Simulation summary

With DFT-PBE, we obtain for ordered Sc0.5Al0.5N (space group R-3m) (remark: doubtful: it includes the strain energy of another functional's geometry) an E_f of -1.46 eV atom⁻¹.
With DFT-PBEsol, we obtain for beta-quartz GeO2 (remark: doubtful: it includes the strain energy of another functional's geometry) an E_f of -1.53 eV atom⁻¹. In experiments on GeO2 (phase not stated), the formation enthalpy is -538 kJ/mol (298 K).
Calculations on Sr2FeCuO6 (space group Fm-3m) with DFT-PBEsol yield an E_f of -1.79 eV atom⁻¹.
With MACE-MPA-0+D3(BJ) (machine-learned potential), we obtain for BiAl3O6 (space group Cm) an E_f of -2.54 eV atom⁻¹.
Calculations on In4Ga3P6As (space group Cm) with DFT-PBEsol yield an E_f of -0.27 eV atom⁻¹.
With optB88-vdW, we obtain for SbTaBi2F2 (space group P-6m2) an E_f of -0.74 eV atom⁻¹.
Calculations on Cs2HgPBr6 (space group P4/mmm) with SevenNet-l3i5 (machine-learned potential) yield an E_f of -0.98 eV atom⁻¹.
Calculations on Mg6MnZnO8 (space group P4/mmm) with PBE+U yield an E_f of -2.74 eV atom⁻¹.